Y2RbCsSe4 (P-6m2, no. 187), (11-20) face, 4.2 Å thick film by mBEEF => E_vac − E_CBM 2.18 eV
NiCoRuNb (Pmmm, no. 47), neutral cobalt vacancy, 32-atom host supercell by DFT-PBEsol => mean outward relaxation of the nearest neighbours around the defect -0.015 Å, displacement d_max of the most displaced host atom 0.071 Å
Bi12As4SbS23 (Cm, no. 8) by hybrid DFT (HSE06) => calculated largest gap near EF 0.656 eV, calculated HOMO-LUMO energy gap ΔEHL 0.283 eV, maximum site-projected spin moment 0.290 μB
GaCu2AgS4 (Pmn21, no. 31) by DFT-PBEsol => cell volume per atom 18.8 Å³/atom